Computed values

We ran DFT (PBEsol) on a single Mn adatom at an A step (with a square microfacet) of Ti(0001) (remark: the adatom is metastable, as it's lower once it enters or rearranges the surface; the program warned about an electronic state; functionals disagree on its spin) and found that its first-neighbour Ti distance at the step foot is 2.26 Å and its absolute Hirshfeld spin moment at the foot of the step is 0.00 μB.
We ran rev-vdW-DF2 on a lone In adatom on Ti-terminated TiN(111) with nothing else adsorbed and found that its adatom–Ti bond length (shortest) at the most stable site is 2.86 Å, its adsorption height at the most stable site, measured from the clean surface's topmost atom is 2.28 Å, its Bader charge q in the most favorable site is -0.41 e and its adatom spin moment magnitude (Hirshfeld) at the preferred adsorption site is 0.05 μB.